DFT results

crystal  symmetry  system  theory  remark  electron affinity [eV]  experiment
rhombohedral InSSbTe2  R3m  2D slab, layer number N = 1  PBE+D3(BJ)  doubtful  5.2  -
O4PbSn3  -  2D slab  GGA-PBEsol  doubtful  2.7  -
trigonal CdMgS4Zn2  P3m1  (11-20) surface plane, slab thickness = 3.9 Å  r2SCAN meta-GGA  -  3.2  -
SrZn2Sb2  P-3m1  (10-11) surface, 10.4 Å film  GGA-PBEsol  -  3.9  -
Ga2PAs  P-4m2  (100) surface, 17.7 Å film  GGA-PBEsol  -  4.2  -
CuPt-type As2GaIn  -  (11-20) surface plane, slab thickness = 4.2 Å  RPBE  -  3.2  -
alpha-quartz SiO2  P3121  (0001) surface, 9.2 Å film  SCAN  -  4.6  SiO2 (amorphous): electron affinity 0.9 eV (300 K, approximate)
trigonal Hf2S6Zr  P-31m  2D slab, 2 layers thick  HSE06@PBE  -  4.9  -
AlN  F-43m  (110) surface, 6.2 Å film  r²SCAN+rVV10  -  3.0  AlN (P63mc): electron affinity 1.9 eV
TiGeO4  Cmmm  (010) surface, 9.8 Å film  GGA-PBE  -  6.7  -
trigonal Ge2S5Sc2  P-3m1  2D slab, 2 layers thick  DFT-LDA  -  5.3  -
orthorhombic Cd2S2SeZn  Imm2  (100) surface plane, slab thickness = 8.1 Å  PBE+D3(BJ)  -  4.1  -